First-principles data

- PbPd$_{2}$La$_{2}$ in P4/mbm, tetragonal, $\mathrm{Sn_{Pb}}$ defect, site fraction 1/6: GGA-PBEsol mean density of states in a window of roughly ±0.4 eV centred on E$_{F}$ 0.605 states/eV per atom